Computed values

alpha-quartz SiO2 in P3221, As on Si's site next to B on Si's site, charge -1, spin 1/2, about C1 symmetry, nucleus: O with 1 B at 1.49 Å and 1 As at 1.77 Å, 1.77 Å from the atom with the most spin
functional: HSE06
remark: this charge is never the stable one
¹⁷O principal hyperfine coupling constant (smallest in magnitude): -14.4 MHz
intermediate-magnitude principal value of the ¹⁷O hyperfine tensor: -15.2 MHz
¹⁷O A-tensor eigenvalue of largest magnitude: -169 MHz
A_iso^core(¹⁷O): 42.3 MHz